Calculated properties

Compound  Case  Theory  Remark  Result
a-SiO2 with a surface OH coverage of 4.1 per nm²  tetrakis(dimethylamido)molybdenum adsorbed on a full inhibitor layer of bis(dimethylamino)dimethylsilane (bound by SiMe2(NMe2)2 + H* → SiC4H12N* + C2H7N; 2.1 per nm²), slab cell with a surface area of 1.45 nm²  ωB97M-V//r²SCAN+rVV10  not checked against measurements; one patch of a glass that a learned potential made; the slab has a lower form  molecular adsorption energy (negative if bound) -0.82 eV
a-HfO2 with a surface OH coverage of 6.7 per nm²  reaction O-H* + Hf(OiPr)4 → O-Hf(OiPr)3* + iPrOH (Hf(OiPr)4 = tetraisopropoxohafnium) at a full inhibitor layer of (dimethylamino)trimethylsilane (bound by SiMe3(NMe2) + H* → SiC3H9* + C2H7N; 2.5 per nm²), lateral cell area 1.19 nm², under 10 Pa of gas  transition-state theory on rev-vdW-DF2//r²SCAN+rVV10  not checked against measurements; a surface atom is drawn up, over an unknown barrier; crowded by its periodic images; from a constrained structure, not a true saddle; one patch of a glass that a learned potential made; the top may be a constrained point on the way into the layer; with estimated vibrations  log10 of the rate constant of the reaction from the adsorbed state in s⁻¹ (250 °C) 0.4
bare W(110)  tris(methylcyclopentadienyl)yttrium adsorbed on a full inhibitor layer of (dimethylamino)trimethylsilane (bound by SiMe3(NMe2) → SiC5H14N* + ½ H2; 2.0 per nm²), less one molecule per cell,, 1.48 nm² cell  r²SCAN+rVV10  not checked against measurements  molecular adsorption energy (negative if bound) -2.61 eV
bare TiN(100)  reaction C12H28NSi* + H2 → SiMe2(nOct)(NMe2) + H* at a full inhibitor layer of (dimethylamino)dimethyl(octyl)silane (bound by SiMe2(nOct)(NMe2) → SiC12H28N* + ½ H2; 1.1 per nm²), 1.78 nm² cell  optB88-vdW//r²SCAN+rVV10  r2SCAN+rVV10 missed its lab check on layers' densities and losses; the reference surface relaxed to a lower form  reaction energy (from the separated reactants to the adsorbed products) -0.47 eV; reaction energy (from the separated reactants to the separated products) 1.89 eV; desorption energy of the gaseous product 2.36 eV
bare (111) face of copper  reaction 2 PC6H6O3* → PC6H6O2* + PC6H5O3* + HO* at a full inhibitor layer of phenylphosphonic acid (bound by PhPO3H2 → PC6H6O3* + ½ H2; 4.7 per nm²), slab cell with a surface area of 1.48 nm²  r²SCAN+rVV10  -  Bader charge of the reacting Cu atom at the transition state 0.12 e; Bader charge of the reacting P atom at the transition state 2.53 e; Bader charge of the reacting O atom at the transition state -1.18 e
bare (0001) face of ruthenium  tetrakis(dimethylamido)hafnium adsorbed on a full inhibitor layer of benzenethiol (bound by PhSH → C6H5S* + ½ H2; 1.9 per nm²), less one molecule per cell,, lateral cell area 1.57 nm², under 10 Pa of gas  transition-state theory on r²SCAN+rVV10  not checked against measurements; the inhibitors move aside, over an unknown barrier; with estimated vibrations  log10 of the equilibrium fractional coverage by the intact molecule, ignoring reactions (250 °C) 0.0